Computed values

wurtzite AlN (space group P63mc), Li on Al's site next to a vacancy of N, charge -2, spin 1/2, about Cs symmetry, nucleus: N with 4 Al at 1.88 to 1.90 Å, 1.9 Å from the atom with the most spin by r²SCAN on HSE06 geometries (remark: the sign means little, as η is near 1) → quadrupole coupling eQVzz/h of ¹⁴N 0.09 MHz